First-principles data

MgZrFe4 [F-43m]
functional: r2SCAN meta-GGA
rigidity modulus: 53 GPa
Young's modulus: 136 GPa

Zn2SiO4 phase II
functional: r2SCAN meta-GGA
rigidity modulus: 47 GPa
Young's modulus: 127 GPa

Pb7Mn2Si6O21 [R32]
functional: r2SCAN meta-GGA
rigidity modulus: 30 GPa
Young's modulus: 76 GPa

Zr2NbSe [P4/nmm]
functional: r2SCAN meta-GGA
rigidity modulus: 39 GPa
Young's modulus: 97 GPa

V4Mn3Al [R3m], nonmagnetic calculation
functional: r2SCAN meta-GGA
rigidity modulus: 94.1 GPa
Young's modulus: 248 GPa

half-Heusler TiRhBi
functional: r2SCAN meta-GGA
rigidity modulus: 46 GPa
Young's modulus: 124 GPa

FeCo3Be4 [Im-3m]
functional: r2SCAN meta-GGA
rigidity modulus: 106 GPa
Young's modulus: 270 GPa

InZr3N4 [Pm-3m]
functional: r2SCAN meta-GGA
rigidity modulus: 117 GPa
Young's modulus: 300 GPa

LaPd4Ag [Cmmm]
functional: r2SCAN meta-GGA
rigidity modulus: 45 GPa
Young's modulus: 121 GPa

K3Na3MgMn12Ga4As12Te4 [P-3m1]
functional: r2SCAN meta-GGA
rigidity modulus: 19 GPa
Young's modulus: 49 GPa

Ca2AgCuO4 [Cmce]
functional: r2SCAN meta-GGA
rigidity modulus: 46 GPa
Young's modulus: 120 GPa

InAl2BiSb2 [I-4m2]
functional: r2SCAN+rVV10
rigidity modulus: 27 GPa
Young's modulus: 68 GPa

CdI2-type GeI2 [P-3m1]
functional: r2SCAN+rVV10
rigidity modulus: 11 GPa
Young's modulus: 27 GPa

Cs3AsTe3 [C2/c]
functional: r2SCAN+rVV10
rigidity modulus: 7 GPa
Young's modulus: 18 GPa

As2S3 [P21]
functional: r2SCAN+rVV10
rigidity modulus: 7 GPa
Young's modulus: 18 GPa
experiment: As2S3 (amorphous): shear modulus 6 GPa, Young's modulus 16.3 GPa

MgVRu2 [Fm-3m]
functional: r2SCAN meta-GGA
rigidity modulus: 86 GPa
Young's modulus: 227 GPa

Ca12N [P-3m1]
functional: DFT (PBEsol)
rigidity modulus: 10 GPa
Young's modulus: 26 GPa

Zr(TeO3)2 [Pa-3]
functional: r2SCAN+rVV10
rigidity modulus: 24 GPa
Young's modulus: 58 GPa

Li3ScTi4Co2Ni3Ge5 [C2]
functional: r2SCAN meta-GGA
rigidity modulus: 92 GPa
Young's modulus: 226 GPa

Zn3NiTi2O9 [P3c1]
functional: r2SCAN meta-GGA
rigidity modulus: 92 GPa
Young's modulus: 240 GPa

BaSn2 [P-3m1]
functional: r2SCAN meta-GGA
rigidity modulus: 22 GPa
Young's modulus: 55 GPa

LaCoGe [P-62m]
functional: r2SCAN meta-GGA
rigidity modulus: 28 GPa
Young's modulus: 75 GPa

Hf2Zr2CuAu [P4/mmm]
functional: r2SCAN meta-GGA
rigidity modulus: 53 GPa
Young's modulus: 139 GPa

ordered Cs0.5K0.5MgHF2 [Pmmm]
functional: r2SCAN+rVV10
rigidity modulus: 41 GPa
Young's modulus: 100 GPa

SrV2O5 [Pmmn]
functional: r2SCAN+U
rigidity modulus: 46 GPa
Young's modulus: 113 GPa

Ni2Cu3Be4Ga [P4/mmm]
functional: r2SCAN meta-GGA
rigidity modulus: 63 GPa
Young's modulus: 168 GPa

PbLa2S4 [I-42d]
functional: r2SCAN meta-GGA
rigidity modulus: 29 GPa
Young's modulus: 77 GPa

K3Ni2O4 [Cmcm]
functional: r2SCAN+U
rigidity modulus: 21 GPa
Young's modulus: 54 GPa

Zr2MoN2 [P4/nmm]
functional: DFT (PBEsol)
rigidity modulus: 156 GPa
Young's modulus: 391 GPa

BiTe [R-3m]
functional: r2SCAN+rVV10
rigidity modulus: 10 GPa
Young's modulus: 29 GPa

Mn2FeB4 [Immm]
functional: r2SCAN meta-GGA
rigidity modulus: 155 GPa
Young's modulus: 370 GPa

ordered ZnSb1.5As0.5 [P4_1]
functional: r2SCAN meta-GGA
rigidity modulus: 26 GPa
Young's modulus: 66 GPa